At the r2SCAN level, CaNiPt2 [R-3m] shows a logarithmic derivative of the magnetic moment with respect to volume of 4.89 and a K of 149 GPa.
At the r2SCAN level, Co4ScGe2 [P4_2/mnm] shows a logarithmic derivative of the magnetic moment with respect to volume of 1.20 and a K of 152 GPa.
At the r2SCAN level, TiYLa [P4/nmm] shows a logarithmic derivative of the magnetic moment with respect to volume of 1.08 and a K of 41.1 GPa.
According to r2SCAN, Mn6DyGe6 [P6/mmm] (remark: 4f moments left out) has a logarithmic derivative of the magnetic moment with respect to volume of 1.02 and a K of 133 GPa.
At the r2SCAN level, Mo8Fe [I4/mmm] shows a logarithmic derivative of the magnetic moment with respect to volume of 1.95 and a K of 253 GPa.
At the r2SCAN level, Al3MnSc2 [R-3m] shows a logarithmic derivative of the magnetic moment with respect to volume of 0.75 and a K of 90.1 GPa.
At the r2SCAN level, Sn2CuTi6 [P-62m] shows a logarithmic derivative of the magnetic moment with respect to volume of 4.05 and a K of 111 GPa.
At the r2SCAN level, 6H-Ru2EuBa3O9 shows a logarithmic derivative of the magnetic moment with respect to volume of 0.50 and a K of 107 GPa.